rev-vdW-DF2 run on a 6-atom Cu cluster on α-cristobalite SiO2(101) with 4.9 F per nm², lowest form found, unreacted with the surface (remark: the same calculation in r2SCAN+rVV10 missed its lab check) finished: cluster binding energy per atom vs. separated adatoms on the surface (positive = bound) = 1.81 eV, E/atom above the bulk metal = 1.65 eV, Eb/n relative to isolated gas-phase atoms (positive = bound) = 1.95 eV, energy cost of dividing into two surface-bound clusters with 4 and 2 atoms = 2.35 eV, energy cost of dividing into two surface-bound clusters with 3 and 3 atoms = 3.48 eV